Calculated properties

Ni2O(AsO4) (C2/c) was studied in r2SCAN+U (remark: the magnetic order is undecided), where its largest site-resolved magnetic moment equals 1.64 μ_B, its μ_0M_s equals 0.39 T, its absolute DOS spin polarization at E_F equals 100 % and its E(lowest non-FM order) − E(FM) equals 1.8 meV per magnetic atom.
Within r²SCAN, BaVC (P4/nmm) is found to have a largest site-resolved magnetic moment of 0.28 μ_B, a μ_0M_s of 0.00 T, an absolute DOS spin polarization at E_F of 0.00 % and an E(lowest non-FM order) − E(FM) of -35 meV per magnetic atom.
Within r²SCAN, Pd3Ge2O5 (P321) is found to have a largest site-resolved magnetic moment of 0.27 μ_B, a μ_0M_s of 0.00 T and an absolute DOS spin polarization at E_F of 0.00 %.
NiHf2N3 (C2/m) was studied in r²SCAN (remark: the magnetic order is undecided), where its largest site-resolved magnetic moment equals 0.94 μ_B, its μ_0M_s equals 0.15 T and its E(lowest non-FM order) − E(FM) equals -0.3 meV per magnetic atom.
Within r²SCAN, LiMn2Al (F-43m) is found to have a largest site-resolved magnetic moment of 3.73 μ_B, a μ_0M_s of 0.03 T, an absolute DOS spin polarization at E_F of 17 % and an E(lowest non-FM order) − E(FM) of -399 meV per magnetic atom.
Within r2SCAN+rVV10, MnVSe3F (Cm) is found to have a largest site-resolved magnetic moment of 3.44 μ_B, a μ_0M_s of 0.51 T, an absolute DOS spin polarization at E_F of 99 % and an E(lowest non-FM order) − E(FM) of 10 meV per magnetic atom.
LaNbF7 (P-1) was studied in r2SCAN+rVV10, where its largest site-resolved magnetic moment equals 0.49 μ_B, its μ_0M_s equals 0.00 T and its E(lowest non-FM order) − E(FM) equals -1 meV per magnetic atom.
Na3Mn2P3 (P21/c) was studied in r²SCAN, where its largest site-resolved magnetic moment equals 3.74 μ_B, its μ_0M_s equals 0.00 T and its E(lowest non-FM order) − E(FM) equals -550 meV per magnetic atom.
Cr5Po2Te6 (P-3m1) was studied in r²SCAN, where its largest site-resolved magnetic moment equals 3.44 μ_B, its μ_0M_s equals 0.49 T, its absolute DOS spin polarization at E_F equals 49 % and its E(lowest non-FM order) − E(FM) equals 16 meV per magnetic atom.
Within r²SCAN, TcTe3O8 (Ia-3) is found to have a largest site-resolved magnetic moment of 1.70 μ_B, a μ_0M_s of 0.00 T and an E(lowest non-FM order) − E(FM) of -24.7 meV per magnetic atom.
Within HSE, NaBiCuTaO6 (R3) is found to have a largest site-resolved magnetic moment of 1.13 μ_B, a μ_0M_s of 0.00 T and an E(lowest non-FM order) − E(FM) of -17 meV per magnetic atom.
Within r2SCAN+rVV10, Mn3P2 (C2/m) is found to have a largest site-resolved magnetic moment of 3.60 μ_B, a μ_0M_s of 0.00 T, an absolute DOS spin polarization at E_F of 0.00 % and an E(lowest non-FM order) − E(FM) of -91.2 meV per magnetic atom.